Simulation summary

Task: estimate the DFT-r2SCAN result for FeMnO3 [P21/m] (at 12 GPa).
Answer: magnetic moment per atom 1.40 μ_B/atom

Task: estimate the DFT-r2SCAN result for CoIr$_{5}$ [Amm2] (spins parallel).
Answer: magnetic moment per atom 0.48 μ_B/atom

Task: estimate the DFT-PBEsol result for ZnIrCrTi [F$\bar{4}$3m] (-2% uniaxial strain along [001]).
Answer: magnetic moment per atom 0.73 μ_B/atom

Q: What does DFT-r2SCAN give for RhCo$_{4}$ [I4/m]?
A: The magnetic moment per atom is 1.70 μ_B/atom.

Task: estimate the DFT-r2SCAN result for Ca2RuO4 [Cmce] (at 8 GPa).
Answer: magnetic moment per atom 0.29 μ_B/atom

Task: estimate the DFT-r2SCAN result for CrCuTe$_{2}$ [R$\bar{3}$m] (at 8 GPa) (remark: doubtful: it relaxed to a cell whose proportions differ from the given one's by over 8%).
Answer: magnetic moment per atom 0.75 μ_B/atom

Q: What does DFT-r2SCAN give for MnGe$_{4}$S$_{5}$ [I4] (spins alternating (001) planes)?
A: The magnetic moment per atom is 0.00 μ_B/atom.

Q: What does DFT-PBEsol give for Ni$_{3}$Co$_{3}$RuMn [Amm2]?
A: The magnetic moment per atom is 1.00 μ_B/atom.